DFT results

gas-phase dissociative ionization e⁻ + SiH(OEt)3 → Si(OEt)3 + H⁺ + 2 e⁻; r2SCAN-D4//ωB97X-D3(BJ) (remark: not checked against measurements); thermochemical threshold energy at 0 K 17.50 eV
electron-attachment-induced cleavage of vapor-phase CH₂FCN into neutral CH₂CN and the atomic fluorine anion, parent molecule: fluoroacetonitrile; PBE0-D3(BJ)//ωB97X-D3(BJ) (remark: not checked against measurements); thermochemical threshold energy at 0 K 0.82 eV
dissociative electron capture by gaseous Ir(CO)(N₂) to form the Ir(CO)⁻ anion and neutral N₂; r2SCAN-D4//ωB97X-D3(BJ) (remark: not checked against measurements; includes a large, rough spin-orbit shift); thermochemical threshold energy at 0 K 0.02 eV
gas-phase dissociative ionization e⁻ + GaH2(NHtBu) → GaH2 + NHtBu⁺ (rearranged) + 2 e⁻; CCSD(T)//ωB97X-D3(BJ) (remark: not checked against measurements); thermochemical threshold energy at 0 K 8.87 eV
gas-phase dissociative ionization e⁻ + GaH3(SMe2) → GaH2(SMe2)⁺ + H + 2 e⁻; ωB97M-V//ωB97X-D3(BJ) (remark: not checked against measurements); thermochemical threshold energy at 0 K 9.00 eV
reaction MgH(CH=CH2)(g) + e⁻ → MgH(g) + C₂H₃⁻(g); B2GP-PLYP-D3(BJ)//ωB97X-D3(BJ) (remark: not checked against measurements); thermochemical threshold energy at 0 K 2.45 eV
gas-phase dissociative ionization e⁻ + GeCl2(py) → GeCl2⁺ + pyridine + 2 e⁻, py: pyridine; ωB97M-V//ωB97X-D3(BJ) (remark: not checked against measurements); thermochemical threshold energy at 0 K 11.09 eV
gas-phase ion-pair formation e⁻ + IrCp(CNMe) → Ir(CNMe)⁺ + Cp⁻ + e⁻, CNMe: methyl isocyanide; PBE0-D3(BJ)//ωB97X-D3(BJ) (remark: not checked against measurements; a ground state's spin is unsure); thermochemical threshold energy at 0 K 8.74 eV
gas-phase dissociative electron attachment e⁻ + Ir(MeCp)(cod) → Ir(cod) + MeCp⁻, cod: 1,5-cyclooctadiene; B2GP-PLYP-D3(BJ)//ωB97X-D3(BJ) (remark: not checked against measurements); thermochemical threshold energy at 0 K 3.58 eV
gas-phase EI fragmentation pathway TiCl₄(PH₃) + e⁻ → TiCl₃(PH₃) + Cl⁺ + 2e⁻; B2GP-PLYP-D3(BJ)//ωB97X-D3(BJ) (remark: not checked against measurements); thermochemical threshold energy at 0 K 16.37 eV
the gas-phase ion-pair formation e⁻ + InMe2(GeH3) → InMe2⁺ + GeH3⁻ + e⁻; ωB97M-V//ωB97X-D3(BJ) (remark: not checked against measurements); thermochemical threshold energy at 0 K 6.79 eV
the gas-phase ion-pair formation e⁻ + CFCl → CF⁺ + Cl⁻ + e⁻; CCSD(T)//ωB97X-D3(BJ) (remark: not checked against measurements); thermochemical threshold energy at 0 K 8.92 eV
gas-phase ion-pair process e⁻ + GeCl₂(NH₂)₂ → GeCl₂(NH₂)⁺ + NH₂⁻ + e⁻; CCSD(T)//ωB97X-D3(BJ) (remark: not checked against measurements); thermochemical threshold energy at 0 K 10.62 eV
gas-phase EI fragmentation pathway AlFBr₂ + e⁻ → AlBr₂ + F⁺ + 2e⁻; r2SCAN-D4//ωB97X-D3(BJ) (remark: not checked against measurements); thermochemical threshold energy at 0 K 23.91 eV
gas-phase EI fragmentation pathway InCl₂(AsH₃) + e⁻ → InCl(AsH₃) + Cl⁺ + 2e⁻; CCSD(T)//ωB97X-D3(BJ) (remark: not checked against measurements); thermochemical threshold energy at 0 K 14.88 eV
gas-phase dissociative ionization e⁻ + InMe2(NC4H8) → InMe(NC4H8)⁺ + CH3 + 2 e⁻, ligand: pyrrolidino; r2SCAN-D4//ωB97X-D3(BJ) (remark: not checked against measurements); thermochemical threshold energy at 0 K 8.53 eV
gas-phase ion-pair formation e⁻ + ZnMe(OiPr) → ZnMe⁻ + OiPr⁺ (rearranged) + e⁻; B2GP-PLYP-D3(BJ)//ωB97X-D3(BJ) (remark: not checked against measurements); thermochemical threshold energy at 0 K 8.69 eV
F atom elimination from CH₂FCl upon gas-phase electron capture to leave the CH₂Cl⁻ anion; ωB97M-V//ωB97X-D3(BJ) (remark: not checked against measurements); thermochemical threshold energy at 0 K 4.03 eV
gas-phase reaction e + GaCl₂(OSiH₃) → SiH₃O⁺ + GaCl₂⁻ + e (ion-pair formation, rearranged cation); PBE0-D3(BJ)//ωB97X-D3(BJ) (remark: not checked against measurements); thermochemical threshold energy at 0 K 7.50 eV
the gas-phase ion-pair formation e⁻ + LaCl3(C2H4) → LaCl2(C2H4)⁺ + Cl⁻ + e⁻; PBE0-D3(BJ)//ωB97X-D3(BJ) (remark: not checked against measurements); thermochemical threshold energy at 0 K 7.32 eV
dissociative electron capture by RhS to give Rh + S⁻ in the gas phase; B2GP-PLYP-D3(BJ)//ωB97X-D3(BJ) (remark: not checked against measurements; a ground state's spin is unsure; an atom's spin-orbit lowering may be too small); thermochemical threshold energy at 0 K 1.72 eV
electron-impact cracking of SiF₃(NCO) gas to SiF₂(NCO)⁺ + F + 2e⁻; CCSD(T)//ωB97X-D3(BJ) (remark: not checked against measurements); thermochemical threshold energy at 0 K 15.32 eV
electron-impact cracking of Si₂H₃ gas to SiH₂Si⁺ + H + 2e⁻, parent molecule: disilenyl radical; PBE0-D3(BJ)//ωB97X-D3(BJ) (remark: not checked against measurements); thermochemical threshold energy at 0 K 10.57 eV
Cl atom elimination from Si₃Cl₈ upon gas-phase electron capture to leave the SiCl₃SiClSiCl₃⁻ anion, parent molecule: octachlorotrisilane; B2GP-PLYP-D3(BJ)//ωB97X-D3(BJ) (remark: not checked against measurements); thermochemical threshold energy at 0 K 0.99 eV
gas-phase dissociative ionization e⁻ + TiCp(OH) → Ti(OH) + Cp⁺ + 2 e⁻; B2GP-PLYP-D3(BJ)//ωB97X-D3(BJ) (remark: not checked against measurements; a ground state's spin is unsure); thermochemical threshold energy at 0 K 12.85 eV
gas-phase ion-pair formation e⁻ + IrCp(CO)(SMe2) → Ir(CO)(SMe2)⁺ + Cp⁻ + e⁻; PBE0-D3(BJ)//ωB97X-D3(BJ) (remark: not checked against measurements; a ground state's spin is unsure); thermochemical threshold energy at 0 K 9.15 eV
gas-phase dissociative electron attachment e⁻ + InMe2(OMe) → InMe(OMe) + CH3⁻; r2SCAN-D4//ωB97X-D3(BJ) (remark: not checked against measurements); thermochemical threshold energy at 0 K 2.46 eV
the gas-phase dissociative ionization e⁻ + ZnEtF → ZnEt + F⁺ + 2 e⁻; r2SCAN-D4//ωB97X-D3(BJ) (remark: not checked against measurements); thermochemical threshold energy at 0 K 22.96 eV
the gas-phase dissociative electron attachment e⁻ + NbOBr3 → NbBr3 + O⁻; PBE0-D3(BJ)//ωB97X-D3(BJ) (remark: not checked against measurements); thermochemical threshold energy at 0 K 5.90 eV
gas-phase dissociative electron attachment e⁻ + Co(EtCp)H → Co(EtCp)⁻ + H; ωB97M-V//ωB97X-D3(BJ) (remark: not checked against measurements); thermochemical threshold energy at 0 K 2.37 eV
the gas-phase dissociative electron attachment e⁻ + Hf(NEtMe)4 → Hf(NEtMe)3⁻ + NEtMe; r2SCAN-D4//ωB97X-D3(BJ) (remark: not checked against measurements); thermochemical threshold energy at 0 K 3.79 eV
gas-phase dissociative ionization e⁻ + Zr(vinyl)4 → Zr(vinyl)3⁺ (rearranged) + C2H3 + 2 e⁻; r2SCAN-D4//ωB97X-D3(BJ) (remark: not checked against measurements); thermochemical threshold energy at 0 K 8.56 eV